Calculated properties

PW6B95-D3(BJ)//ωB97X-D3(BJ) predicts that the gas-phase reaction SnCl₃I + HI → SnCl₂I₂ + HCl has an enthalpy change of the reaction at 298 K of -24.6 kJ mol⁻¹. CCSD(T)//ωB97X-D3(BJ) predicts that the vapor-phase conversion of WOF₄ and SiCl(CH₃)₃ into WOClF₃ and SiF(CH₃)₃ by exchange of ligands (remark: not checked against measurements) has an enthalpy change of the reaction at 298 K of -17.8 kJ mol⁻¹.